Formula  Case  Theory  Remark  Result
the reaction CH3CH(CH3)OH* → CH3CH(CH2)OH* + H* on Rh(111) precovered with 1.3 hfac per nm²  1.57 nm² cell, hfac: hexafluoroacetylacetonate  r²SCAN+rVV10//rev-vdW-DF2  the same calculation in rev-vdW-DF2 missed its lab check on clean surfaces' barriers; any barrier to entering the layer is left out; the slab's lower magnetic state isn't used  TS energy vs. gas-phase reactant -1.00 eV
monoclinic gallium sesquioxide  calcium–fluorine defect pair (CaGa–FO), charge +1, spin 1/2, on the O site with 3 Ga at a mean 1.91 Å and the Ga site with 6 O at a mean 2.00 Å, about C1 symmetry, nucleus: O with 3 Ga at 1.86 to 1.95 Å, 2.78 Å from the atom with the most spin  r²SCAN on HSE06 geometries  -  quadrupolar coupling constant χ of oxygen-17 6.19 MHz; spin density integrated over the atom's Voronoi cell 0.056 electrons
a-InGaZnO (In:Ga:Zn = 1:1:2)  O atom (bonded to 1 In, 1 Ga and 2 Zn; 3.35 Å from the defect) at an O vacancy (charge +2; the missing O was bonded to 1 Ga and 3 Zn; nearest metals Zn at 2.2 Å, Zn at 2.3 Å, Zn at 2.3 Å, Ga at 2.7 Å and Zn at 3.2 Å)  r²SCAN  such values missed their lab check; a learned potential made the glass  NQCC C_Q for ¹⁷O 2.66 MHz; quadrupole asymmetry parameter η 0.53
reaction Ti(C6H6)2* → Ti(cyclo[CCHCHCHCHCH])(C6H6)* + H* on Si-terminated C54-TiSi2(111) precovered with 1.7 C6H6 per nm²  lateral cell area: 1.82 nm²  r²SCAN+rVV10//rev-vdW-DF2  the same calculation in rev-vdW-DF2 missed its lab check on clean surfaces' barriers; the barrier may be too low, as DFT didn't follow the whole path; it binds differently on the clean surface  difference in gas-referenced transition-state energy between the covered and clean surfaces (covered − clean) -0.08 eV
RuCl2(CO)3(ads) → RuCl(CO)3(ads) + Cl(ads) over Cl-precovered (5.1 per nm²) Ru/Si-terminated RuSi(110) of the CsCl type  supercell area of 0.97 nm²  harmonic transition-state theory on optB88-vdW//rev-vdW-DF2  the same calculation in rev-vdW-DF2 missed its lab check on clean surfaces' barriers; the surface itself rearranges; an adsorbed state may be short-lived; the layer rearranges into a higher form than its reference, and a lower one may exist; may be too fast, as any rise to the separated fragments isn't counted  log10(k$_{1}$/s⁻¹), forward step, T = 200 °C 10.0; log10(k$_{1}$/s⁻¹), forward step, T = 300 °C 10.6; log10(k$_{1}$/s⁻¹), forward step, T = 400 °C 11.0
an O vacancy near the interface of SiO2 on the polar faces of GaN  1.1 Å into the amorphous SiO2 from interface 2, the N face, (000-1), of GaN against SiO2, total charge 0, reaction: Si-Si + H2O → Si-OH + H-Si  HSE06  one path at one site in one model; the bonds that change differ from those named; not checked against measurements  forward activation energy 2.12 eV; backward barrier 1.74 eV; total-energy change from initial to final state 0.37 eV
amorphous Ga-Zn-O with Ga:Zn = 1:2  O atom (bonded to 1 Ga and 3 Zn; 3.26 Å from the defect) at interstitial H (charge +1; as a hydroxyl; nearest metals Zn at 2.3 Å, Zn at 2.4 Å, Ga at 2.6 Å, Zn at 2.7 Å and Zn at 3.1 Å)  r²SCAN  such values missed their lab check; a learned potential made the glass; includes a lasting rearrangement of the glass  NQCC C_Q for ¹⁷O 3.13 MHz; quadrupole asymmetry parameter η 0.63
product complex of the gas-phase abstraction Ni(tmeda)Cl2 + O → Ni(CH3N(CH3)CH2CHN(CH3)CH3)Cl2 + OH  triplet; tmeda: tetramethylethylenediamine  PW6B95-D3(BJ)//ωB97X-D3(BJ)  not checked against measurements  H(298 K) − ΣH(free reactants, 298 K) -293.5 kJ mol⁻¹